{"formula": "V4GaS8 (vanadium gallium sulfide)", "sg": "F-43m, cubic", "case": "(001) surface, thickness t = 9.6 Å", "xc": "LDA", "remark": "doubtful: it includes the strain energy of another functional's geometry", "surface energy [J/m²]": 0.63}